First-principles data

Within r²SCAN, TaVC2 [R-3m] is found to have a stiffness matrix element C11 of 573 GPa, a stiffness matrix element C12 of 144 GPa, a stiffness matrix element C13 of 151 GPa, a stiffness matrix element C33 of 581 GPa, a stiffness matrix element C44 of 239 GPa and a stiffness matrix element C14 of 16.2 GPa. Within r2SCAN+rVV10, PbAsF7 [P-1, no. 2] is found to have a stiffness matrix element C24 of -10.3 GPa, a stiffness matrix element C25 of 1.2 GPa, a stiffness matrix element C26 of 3.6 GPa, a stiffness matrix element C34 of -2.2 GPa, a stiffness matrix element C35 of -7.1 GPa and a stiffness matrix element C36 of 1.6 GPa. Within r2SCAN+rVV10, Al2AgTe4 [P-42m, no. 111] is found to have a stiffness matrix element C11 of 49.6 GPa, a stiffness matrix element C12 of 37.5 GPa, a stiffness matrix element C13 of 23.2 GPa, a stiffness matrix element C33 of 49.1 GPa, a stiffness matrix element C44 of 15.2 GPa and a stiffness matrix element C66 of 12.2 GPa. AlGaCuSr [R3m, no. 160] was studied in r²SCAN, where its stiffness matrix element C11 equals 131 GPa, its stiffness matrix element C12 equals 42.5 GPa, its stiffness matrix element C13 equals 25.2 GPa, its stiffness matrix element C33 equals 80.1 GPa, its stiffness matrix element C44 equals 26.6 GPa and its stiffness matrix element C14 equals 3.8 GPa. Within r2SCAN+U, NiGdB5O10 [P2_1/c, no. 14] is found to have a stiffness matrix element C11 of 230 GPa, a stiffness matrix element C12 of 112 GPa, a stiffness matrix element C13 of 138 GPa, a stiffness matrix element C22 of 284 GPa, a stiffness matrix element C23 of 126 GPa and a stiffness matrix element C33 of 291 GPa. lithium monosilicide [I4_1/a, no. 88] was studied in r²SCAN, where its stiffness matrix element C11 equals 111 GPa, its stiffness matrix element C12 equals 20.2 GPa, its stiffness matrix element C13 equals 39.0 GPa, its stiffness matrix element C33 equals 84.2 GPa, its stiffness matrix element C44 equals 50.5 GPa and its stiffness matrix element C66 equals 41.1 GPa. ZrTi5N4 [C2/m] was studied in r²SCAN, where its stiffness matrix element C46 equals -14.3 GPa. MoY2Te3O12 [Pnma, no. 62] was studied in r2SCAN+rVV10, where its stiffness matrix element C44 equals 64.4 GPa, its stiffness matrix element C55 equals 40.9 GPa and its stiffness matrix element C66 equals 35.5 GPa. Within r²SCAN, CrCaTeO6 [P-31c, no. 163] is found to have a stiffness matrix element C11 of 258 GPa, a stiffness matrix element C12 of 121 GPa, a stiffness matrix element C13 of 59.0 GPa, a stiffness matrix element C33 of 124 GPa, a stiffness matrix element C44 of 46.3 GPa and a stiffness matrix element C15 of 16.3 GPa. Within r²SCAN, Sn2K2O3 [I2_13, no. 199] is found to have a stiffness matrix element C11 of 48.7 GPa, a stiffness matrix element C12 of 15.5 GPa and a stiffness matrix element C44 of 20.7 GPa. MgCr2O10P2 [P-1, no. 2] was studied in r2SCAN+U, where its stiffness matrix element C11 equals 206 GPa, its stiffness matrix element C12 equals 46.8 GPa, its stiffness matrix element C13 equals 70.4 GPa, its stiffness matrix element C22 equals 265 GPa, its stiffness matrix element C23 equals 72.6 GPa and its stiffness matrix element C33 equals 250 GPa. Pd2YCaSi4 [Amm2, no. 38] was studied in r²SCAN, where its stiffness matrix element C11 equals 172 GPa, its stiffness matrix element C12 equals 62.1 GPa, its stiffness matrix element C13 equals 110 GPa, its stiffness matrix element C22 equals 145 GPa, its stiffness matrix element C23 equals 84.5 GPa and its stiffness matrix element C33 equals 169 GPa. Within r2SCAN+rVV10, C18H20Ag2N4O6S2 [P-1, no. 2] is found to have a stiffness matrix element C24 of 0.2 GPa, a stiffness matrix element C25 of -0.2 GPa, a stiffness matrix element C26 of 0.0 GPa, a stiffness matrix element C34 of 7.7 GPa, a stiffness matrix element C35 of -6.1 GPa and a stiffness matrix element C36 of -3.4 GPa. Within r²SCAN, AuPt3La4 [Pmm2, no. 25] is found to have a stiffness matrix element C44 of 31.4 GPa, a stiffness matrix element C55 of 12.7 GPa and a stiffness matrix element C66 of 27.6 GPa. HoB2C2 [P4/mbm, no. 127] was studied in r²SCAN, where its stiffness matrix element C11 equals 541 GPa, its stiffness matrix element C12 equals 221 GPa, its stiffness matrix element C13 equals 41.0 GPa, its stiffness matrix element C33 equals 243 GPa, its stiffness matrix element C44 equals 96.6 GPa and its stiffness matrix element C66 equals 184 GPa. Within r2SCAN+rVV10, C30H32N6NiO4P2S4 [P-1, no. 2] is found to have a stiffness matrix element C24 of 0.4 GPa, a stiffness matrix element C25 of -0.7 GPa, a stiffness matrix element C26 of 0.2 GPa, a stiffness matrix element C34 of -8.9 GPa, a stiffness matrix element C35 of 1.5 GPa and a stiffness matrix element C36 of -2.1 GPa.